{"compound": "B1 Hf4 N2", "space_group": "Cmcm", "system": "S-for-N substitution, 1 in 12", "method": "LDA", "density of electronic states g(E) within roughly 0.4 eV on either side of the Fermi level [states/eV per atom]": 0.394}
{"compound": "Ga4 Ir1 Rh2 Sr1", "space_group": "R-3m", "method": "GGA-PBEsol", "remark": "without LO-TO splitting", "top zone-centre optical mode [cm^-1]": 226}
{"compound": "La8 P4 S2 Se1", "space_group": "C2/m", "method": "r²SCAN", "ρ_calc [g/cm³]": 5.291, "average nearest-neighbour interatomic distance [Å]": 2.965, "lattice constant a [Å]": 11.98, "unit-cell parameter b [Å]": 12.01, "c-axis lattice parameter [Å]": 8.477, "lattice parameter β (conventional cell) [°]": 134.8}
{"compound": "Br3 Cs4 Cu1", "space_group": "Cmmm", "method": "PET-MAD-S 1.6 (machine-learned potential)", "Debye temperature Θ_D from the average sound velocity [K]": 109.3}
{"compound": "As1 Ga4 N3", "space_group": "Cm", "method": "LDA", "density of electronic states g(E) within roughly 0.4 eV on either side of the Fermi level [states/eV per atom]": 0.063}
{"compound": "Al3 Co1 Ta2", "space_group": "P6_3/mmc", "method": "HSE", "remark": "doubtful: it includes the strain energy of another functional's geometry", "heat of formation [eV/atom]": -0.36}
{"compound": "Cs2 O4 U1(100) surface", "space_group": "I4/mmm", "system": "8.7 Å film", "method": "r²SCAN", "surface energy per unit area [J m-2]": 0.52}
{"compound": "Ba2 O3 Zn1", "space_group": "C2/c", "system": "Lu-for-Ba substitution (site 1 of 2), 1 in 8", "method": "TASK", "calculated widest DOS gap near the Fermi level E_F [eV]": 4.149, "calculated ε(lowest unoccupied) − ε(highest occupied) [eV]": 0.000}
{"compound": "H1 K1 P1", "space_group": "P1", "method": "GGA-PBEsol", "atomic volume [Å³/atom]": 23.9}
{"compound": "Mn1 Sn2 Zr6", "space_group": "P-62m", "system": "neutral missing Zr atom (14-fold site), 27-atom cell, from the pure elements", "method": "PET-OMat-S (machine-learned potential)", "formation enthalpy [eV]": 2.84}
{"compound": "S10 Sn2 Ti2 V1", "space_group": "C2/m", "method": "rVV10", "total magnetic moment per atom [μB per atom]": 0.07}
{"compound": "L10 VIr", "space_group": "P4/mmm", "system": "Nb substituting for V, 1 in 16", "method": "HSE", "density of electronic states g(E) within roughly 0.4 eV on either side of the Fermi level [states/eV per atom]": 0.711}
{"compound": "Hg1 Se2 Te3 Zn4", "space_group": "R3m", "method": "r²SCAN", "heat of formation [eV/atom]": -0.54}
{"compound": "Fe1 Ni1 Se4", "space_group": "C2/m", "system": "sheet, 1 layer", "method": "LDA", "remark": "doubtful: it includes the strain energy of another functional's geometry", "heat of formation [eV/atom]": -0.21}
{"compound": "Pb8S2TeSe5", "space_group": "I4/mmm", "method": "GGA-PBEsol", "energy relative to the composition-weighted average of Pb4STe3 and Pb4SSe3 in their P4/mmm forms [meV atom⁻¹]": 7.430}
{"compound": "Ag1 Cu1 Si2 Zr1", "space_group": "F222", "method": "PET-OMAD-S (machine-learned potential)", "energy relative to the composition-weighted average of ZrCu2Si2 and ZrAg2Si2 in their I4/mmm forms [meV atom⁻¹]": 31.49}
{"compound": "Al5 Nb1 Pt2", "space_group": "Fmmm", "method": "BLYP", "density of electronic states g(E) within roughly 0.4 eV on either side of the Fermi level [states/eV per atom]": 0.438}
{"compound": "Sc1 Se2", "space_group": "C2/m", "method": "GGA-PBEsol", "atomic volume [Å³/atom]": 23.1}
{"compound": "In1 Ir2 Sc1", "space_group": "Fm-3m", "system": "Mg-for-In substitution, 1 in 8", "method": "HSE", "energy of substitution [eV]": -0.41}
{"compound": "Co2 Hf4 Sb1 Sn1", "space_group": "P-1", "method": "mBEEF", "calculated band gap [eV]": 0.00}
{"compound": "Al1 Au2 Ca2", "space_group": "C2/c", "method": "GGA-PBEsol", "calculated band gap [eV]": 0.00}
{"compound": "CaMg3Cu3", "space_group": "P63/m", "system": "(0001) surface, 6.3 Å film", "method": "r²SCAN", "average nearest-neighbour interatomic distance [Å]": 2.698, "separation of the film's two opposite outermost atomic planes [Å]": 4.234, "minimum nearest-neighbour distance [Å]": 2.632}
{"compound": "Pt3 Se6 Ta1 Te2", "space_group": "P3m1", "system": "Ga-for-Pt substitution (site 1 of 3), 1 in 9", "method": "rVV10", "density of electronic states g(E) within roughly 0.4 eV on either side of the Fermi level [states/eV per atom]": 0.414}
{"compound": "Pd1 Sr2", "system": "(001) film, about 10 Å thick, with Ca for the outermost Sr", "method": "SOGGA", "E_vac − E_F [eV]": 2.53}
{"compound": "Al1 N1 V2(11-20) surface", "space_group": "R-3m", "system": "5.7 Å film", "method": "r²SCAN", "calculated band gap [eV]": 0.00}
{"compound": "Co1 Ta1(010) surface", "space_group": "Cmcm", "system": "12.4 Å film", "method": "AM05", "density of electronic states g(E) within roughly 0.2 eV on either side of the Fermi level [states/eV per atom]": 1.152}
{"compound": "In4GaTe4Se", "space_group": "Imm2", "method": "GGA-PBEsol", "Debye temperature Θ_D from the average sound velocity [K]": 171.4}
{"compound": "Cr3 Hf2 W1", "space_group": "R-3m", "method": "GGA-PBEsol", "heat of formation [eV/atom]": -0.10}
{"compound": "Ag2 Si1 Te3(010) surface", "space_group": "P2_1/c", "system": "7.3 Å film", "method": "HSE", "electron affinity χ [eV]": 4.52}
{"compound": "Co5B2P", "space_group": "Fmmm", "system": "Pd substituting for Co (4-fold site), 1 in 20", "method": "r²SCAN", "density of electronic states g(E) within roughly 0.4 eV on either side of the Fermi level [states/eV per atom]": 0.558, "spin polarization ratio near the Fermi energy [%]": -37.62, "total magnetic moment per cell [μ_B]": 21.16, "maximum local spin moment [μ_B]": 1.337}
{"compound": "Al7P6As", "space_group": "R3m", "method": "PBEsol+D3(BJ)", "calculated widest DOS gap near the Fermi level E_F [eV]": 1.173, "calculated ε(lowest unoccupied) − ε(highest occupied) [eV]": 1.173}
{"compound": "Cl6 Cs1 In1 Pb1", "space_group": "P312", "system": "Au-for-Pb substitution, 1 in 6", "method": "GGA-PBEsol", "energy of substitution [eV]": 3.15}